{"formula": "trigonal CdZn2S2Te", "sg": "P3m1", "xc": "HISS", "mean electron effective mass [m_e]": 0.19}
{"formula": "tetragonal Ra2MgF6", "sg": "I4/mmm", "xc": "HSE12", "mean electron effective mass [m_e]": 0.41}
{"formula": "tetragonal Cs5HBr4", "sg": "I4/mmm", "xc": "r2SCAN", "mean electron effective mass [m_e]": 0.53}
{"formula": "trigonal Pb2SnSTe2", "sg": "P3m1", "xc": "r2SCAN", "mean electron effective mass [m_e]": 0.16}
{"formula": "HgZn4SeTe4", "sg": "R3m", "xc": "TM", "remark": "doubtful: the gap is so narrow that the bands may be inverted", "mean electron effective mass [m_e]": 0.05}
{"formula": "monoclinic ordered In0.8Ga0.2P0.2As0.8", "sg": "Cm", "xc": "HISS", "mean electron effective mass [m_e]": 0.05}
{"formula": "orthorhombic ordered Ba0.5Sr0.5Al2S4", "sg": "C222", "xc": "PBEsol", "mean electron effective mass [m_e]": 0.75}
{"formula": "Ir2Sb2TeS", "sg": "P21", "xc": "HSE06", "mean electron effective mass [m_e]": 0.48}
{"formula": "triclinic ordered CsLiSe0.5S0.5", "sg": "P-1", "xc": "r2SCAN", "mean electron effective mass [m_e]": 0.37}
{"formula": "AuCuGa2O4", "sg": "P-6m2", "xc": "PBEsol", "remark": "doubtful: the gap is so narrow that the bands may be inverted", "mean electron effective mass [m_e]": 0.43}
{"formula": "monoclinic Ca3MgTi4O12", "sg": "Pm", "xc": "PBEsol", "remark": "doubtful", "mean electron effective mass [m_e]": 0.90}
{"formula": "TlCdCrCl6", "sg": "P312", "xc": "r2SCAN+rVV10", "mean electron effective mass [m_e]": 1.66}